Task: estimate the r2SCAN result for HfNi2Si3 [I4/mmm, No. 139].
Answer: enthalpy of formation -0.66 eV/atom

Q: What does r2SCAN give for Ca3Sc2O6 [C2/m]?
A: The density ρ is 3.43 g cm⁻³ and the E_coh per atom is 6.30 eV/atom.

Q: What does PBE give for the (111) surface of ThSi [Cmcm]?
A: The E_surf is 1.14 J/m2.

Task: estimate the r²SCAN+rVV10 result for Lu3O3SCl [R-3m, No. 166].
Answer: enthalpy of formation -3.49 eV/atom

Task: estimate the r2SCAN result for the KYNi4Ge4(001) surface [P4/mmm, No. 123] (NM calculation).
Answer: WF 1.17 eV

Task: estimate the VASP (PBEsol with hybrid band edges) result for BAs, doped with 10^19.2 cm⁻³ Be, grown at 825 °C with anion share 1 and 10^−3.5 bar of hydrogen, annealed at 575 °C (remark: an upper limit).
Answer: log₁₀ of the concentration of compensating charges in cm⁻³ 12

Task: estimate the PBE result for B19 MoIr [Pmma].
Answer: net magnetic moment μ 0.00 μB per atom

Task: estimate the DFT code (LDA) result for Ir/AlP(3 ML)/GaAs(110).
Answer: Schottky barrier to the conduction band 1.22 eV, log10 of the gap-state density at midgap 13.26 per eV and cm² and interfacial separation energy 2.30 J/m2

Q: What does r2SCAN give for the tungsten aluminum boride MAB phase(010) surface?
A: The E_surf is 2.13 J/m2.

Q: What does PBE bands corrected to HSE06 with PBE electron-phonon scattering, in energy-diffusion and device equations give for a 2H-AlGaN2 film 10 microns thick doped at 2.3 x 10^16 cm^-3?
A: The breakdown voltage is 1680 V and the critical electric field is 4.00 MV/cm.

Q: What does r2SCAN give for HfO2: polar orthorhombic HfO2 with 1 C, 1 Ti and 1 H added, and 1 Hf removed, in charge state +1, structure 538b18?
A: The energy relative to the starting structure is -2.51 eV.

Q: What does r2SCAN give for GdHSe [P-6m2, No. 187]?
A: The density ρ is 7.63 g cm⁻³, the energy relative to competing phases is -103 meV/atom and the E_coh per atom is 4.60 eV/atom.

Task: estimate the DFT code (r²SCAN) result for GaN:Mg (N_Mg = 10^15.8 cm⁻³, T_growth = 850 °C, anion share = 1).
Answer: EF at 300 K 0.259 eV and acceptor ionization energy 0.218 eV

Q: What does r²SCAN, with faces that PET-OMat relaxed and DFT didn't give for SnF3 [R-3, No. 148]?
A: The nanoparticle formation energy at a size of 5 nm, from slabs relaxed only with a machine-learned interatomic potential is -2.552 eV/atom.

Q: What does r2SCAN give for A15 niobium stannide [Pm-3n, No. 223] (remark: the magnetic order is undecided)?
A: The largest local moment is 0.10 μ_B, the magnetization is 0.08 T, the magnitude of the spin polarization at the Fermi level is 19 % and the min(E_non-FM) − EFM is 2 meV per magnetic atom.

Task: estimate the r2SCAN result for BaZrGe3O9 [P-6c2, No. 188].
Answer: net magnetic moment μ 0.00 μB per atom

Task: estimate the r²SCAN+rVV10, averaged at 300 K result for indium(III) chloride [C2/m, No. 12].
Answer: direction-averaged hole mass 3.18 m0

Task: estimate the VASP (PBEsol with hybrid band edges) result for ZnTe grown at 720 °C and anion share 1 with P and Be doping concentrations of 10^17.63 and 10^20.3 cm⁻³.
Answer: log10 p (cm^-3) 17.55, acceptor ionization energy 0.0447 eV, log₁₀ of the concentration of compensating charges in cm⁻³ 14.01 and supersaturation (μ − μ_sat) -0.0313 eV

Task: estimate the PBEsol result for KNaRu3As3 [P4mm].
Answer: net magnetic moment μ 0.00 μB per atom

Q: What does HSE06 give for a vacancy on a four-coordinated site in ZrO2 for Δμ(O) = −1.7 eV (remark: Fermi level 2 eV below the conduction edge)?
A: The defect formation energy (DFE) is 4.27 eV.

Q: What does r²SCAN+rVV10 give for CrBrCl2 [C2/m, No. 12]?
A: The enthalpy of formation is -1.42 eV/atom.

Q: What does r²SCAN+rVV10 give for 1T-HfTe2 [P-3m1]?
A: The exfoliation energy per unit area is 19.9 meV/Å² and the exfoliation energy without dispersion correction is 4.8 meV/Å².

Task: estimate the r²SCAN+rVV10 result for MgCd4Cl10 [R-3m, No. 166].
Answer: density ρ 3.79 g cm⁻³, energy relative to competing phases 6 meV/atom and E_coh per atom 2.93 eV/atom

Task: estimate the r2SCAN result for a H interstitial in Dy5Pd2Sb [I4/mcm, No. 140] (remark: 4f moments left out).
Answer: binding energy of a single interstitial H atom 1.07 eV, volume change on inserting one H atom 1.0 Å3 and change in total cell magnetisation on addition of one hydrogen atom 0.00 μ_B